Computed values

Q: What does Ziman's formula (on r2SCAN's electron-phonon coupling, with PBEsol's spin-orbit correction) give for HfTa5Nb6 (space group Immm)?
A: The (1/ρ)(dρ/dT) of the phonon-limited resistivity at room temperature in r2SCAN with any SOC correction is 0.351 % per K.

Task: estimate the r2SCAN+rVV10 result for BiSc4Te3 (space group I4/mmm, tetragonal).
Answer: mean atomic volume 25.6 Å^3/atom

Q: What does r2SCAN+DMFT at 600 K with a fixed double counting, paramagnetic, with an assumed rate for phonons give for B2Co13Nd3 (space group P6/mmm, hexagonal)?
A: The electrical resistivity at 600 K from dynamical mean-field theory is 86 μΩ-cm.

Q: What does phonons at Γ and the response to a field (r2SCAN) give for Cu2HgS3SeSi (space group Cm, monoclinic)?
A: The static relative permittivity supplied to AMSET is 13.8 and the effective polar phonon frequency in energy units is 18 meV.

Q: What does Boltzmann equation in PET-MAD, on a structure that the potential relaxed and DFT didn't give for Cd2PSb3Sn2 (space group C2, monoclinic) (temperature: 300) (remark: without scattering by electrons)?
A: The direction-averaged lattice thermal conductivity at room temperature from the phonon BTE with a machine-learning interatomic potential is 5.27 W m-1 K-1, the largest eigenvalue of the κl tensor at room temperature (MLIP + BTE) is 5.63 W m-1 K-1, the LTC in the most thermally resistive direction at room temperature from the phonon Boltzmann equation with MLIP force constants is 4.95 W m-1 K-1, the κph anisotropy ratio (max/min, 300 K, MLFF + BTE) is 1.14, the isotopically pure mean κL at room temperature (MLIP, BTE) is 5.33 W m-1 K-1 and the lattice thermal conductivity along the a axis at room temperature from the Boltzmann transport equation with a machine learning interatomic potential is 5.43 W m-1 K-1.

Task: estimate the r2SCAN meta-GGA result for N4OTi5 (space group Immm, orthorhombic) (wavelength: 633, thickness: 10).
Answer: minimum ħω_p over polarizations 6.67 eV, middle principal plasma frequency normalised by the highest 0.91, spectral reflectance at 633 nm 83 %, localized surface plasmon resonance quality factor −ε1/ε2 at 633 nm 2.70, color coordinate L* 89 and a* -1

Q: What does Meep, on r2SCAN give for Sc5Ga3 (space group C2/m)?
A: The extinction ratio of the wire grid at 248 nm is 33.6 dB and the wire-grid transmittance T at λ = 248 nm is 44 %.

Task: estimate the r2SCAN+rVV10 result for KBaSb (space group P-62m).
Answer: lattice thermal conductivity along the a axis at room temperature from the Boltzmann transport equation with r2SCAN 0.80 W m-1 K-1, b-axis lattice thermal conductivity at room temperature from the Boltzmann transport equation with r2SCAN 0.80 W m-1 K-1, c-axis κ_lat at room temperature from first-principles Boltzmann transport (r²SCAN) 0.95 W m-1 K-1, phonon mean free path at 50% cumulative lattice thermal conductivity at room temperature (BTE, r2SCAN) 10.8 nm, isotropic average of the lattice thermal conductivity tensor at room temperature without isotopic disorder (phonon Boltzmann equation, r2SCAN meta-GGA) 0.86 W m-1 K-1 and 4ph scattering rate Γ_4ph normalised by the total rate for heat-carrying modes at room temperature (BTE with r2SCAN force constants) 18.2 %

Task: estimate the strained cells' levels (r2SCAN, without spin-orbit coupling) result for rhombohedral aluminum carbide (space group R-3m, rhombohedral).
Answer: hole deformation potential Ξh 3.8 eV

Task: estimate the r2SCAN meta-GGA result for Fe4Pt5 (space group I4/mmm, tetragonal) (remark: the magnetic order is undecided).
Answer: magnetic moment 1.66 μ_B/atom

Q: What does HSE06 hybrid DFT give for C3O6N8 (space group P21212)?
A: The theoretical minimum direct band gap is 3.95 eV.

Q: What does r2SCAN+rVV10 give for As8S3 (space group R-3m, rhombohedral)?
A: The theoretical band gap is 0.00 eV.

Task: estimate the r2SCAN meta-GGA result for AlSiW (space group Fdd2, orthorhombic).
Answer: magnetic moment 0.00 μ_B/atom

Q: What does r2SCAN meta-GGA give for BeRh6Th2 (space group Fm-3m, cubic)?
A: The ΔHf is -0.83 eV per atom.

Task: estimate the r2SCAN with independent particles and HSE06's gap, where absorption reaches 1 per μm result for O8Ti3Zn2 (space group P63mc, hexagonal) (gap: HSE06, wavelength: 450, thickness: 500) (remark: by direct transitions alone, 0.08 eV above the indirect gap).
Answer: threshold energy hν for an absorption coefficient of 1 per micron 4.16 eV

Task: estimate the r2SCAN meta-GGA result for the (123) kesterite-type copper zinc germanium sulfide surface (remark: may be polar).
Answer: γ_surf 0.61 J m-2

Task: estimate the r2SCAN meta-GGA result for GaLaO6Te (space group P-31c, trigonal).
Answer: B0 146 GPa

Q: What does r2SCAN meta-GGA give for rock salt holmium monoselenide (remark: 4f moments left out)?
A: The magnetic moment is 0.00 μ_B/atom.

Task: estimate the r2SCAN meta-GGA result for the (10-11) BeDyFe4 surface (space group P6/mmm, hexagonal).
Answer: electron work function 3.90 eV

Task: estimate the r2SCAN meta-GGA result for the (1-11) Al2Au3Cu4 surface (space group P-1, triclinic).
Answer: electron work function 4.84 eV

Q: What does HSEsol give for orthorhombic GaO3Tm (remark: 4f moments left out)?
A: The magnetic moment is 0.00 μ_B/atom.

Q: What does r2SCAN meta-GGA give for N5Sc4Ti (space group I4/mmm, tetragonal)?
A: The ρph(300 K) along the best-conducting direction (r2SCAN, SOC-corrected where applicable) is 25.42 μΩ-cm.

Q: What does r2SCAN+rVV10 give for Al2Cd5Te8 (space group I-4m2, tetragonal)?
A: The D_calc is 5.44 g/cc, the energy above the lowest-energy combination of other phases is 15 meV/atom and the cohesion energy is 2.80 eV per atom.

Q: What does HSEsol, of the electrons alone, at long wavelengths give for half-Heusler GePtTi (space group F-43m, cubic)?
A: The birefringence is 0.000 and the refr. index is 3.957.

Q: What does r2SCAN, from the Fermi surface give for TcRu2 (space group Cmcm)?
A: The average Drude plasma frequency is 7.17 eV.

Task: estimate the r2SCAN meta-GGA result for Ti2WIn (space group P4/mmm).
Answer: D_calc 9.41 g/cc, energy above the lowest-energy combination of other phases -32 meV/atom, cohesion energy 5.15 eV per atom and Fermi-level density of states 0.60 per eV per atom

Task: estimate the r2SCAN+rVV10 result for MgCdZn2S4 (space group I-42m).
Answer: lattice thermal conductivity along the a axis at room temperature from the Boltzmann transport equation with r2SCAN 11.28 W m-1 K-1, b-axis lattice thermal conductivity at room temperature from the Boltzmann transport equation with r2SCAN 11.28 W m-1 K-1, c-axis κ_lat at room temperature from first-principles Boltzmann transport (r²SCAN) 9.64 W m-1 K-1, phonon mean free path at 50% cumulative lattice thermal conductivity at room temperature (BTE, r2SCAN) 193.3 nm, isotropic average of the lattice thermal conductivity tensor at room temperature without isotopic disorder (phonon Boltzmann equation, r2SCAN meta-GGA) 11.19 W m-1 K-1 and 4ph scattering rate Γ_4ph normalised by the total rate for heat-carrying modes at room temperature (BTE with r2SCAN force constants) 14.9 %

Task: estimate the DFT (PBEsol) result for Ga3Mn2 (space group P4/m, tetragonal).
Answer: max. current spin polarization P_max over all directions (e–ph scattering only) 0.00 %, magnitude of the mean spin polarization P of the phonon-limited conductivity 0.00 % and phonon contribution to the resistivity at room temperature along the best-conducting axis 115.52 μΩ-cm

Task: estimate the r2SCAN+rVV10 result for BrCaHS (space group P63mc, hexagonal).
Answer: B0 18 GPa

Q: What does r2SCAN, with independent particles give for Sr2PdO4 (space group I4/mmm)?
A: The 248 nm k value of the film is 1.08 and the film refractive index at 248 nm is 1.66.

Q: What does r2SCAN+rVV10 give for PbTe4Y5 (space group Immm, orthorhombic)?
A: The mean atomic volume is 29.4 Å^3/atom.

Q: What does r2SCAN meta-GGA give for MgNd2O4 (space group Pnma, orthorhombic)?
A: The modulus of rigidity is 50 GPa and the E is 125 GPa.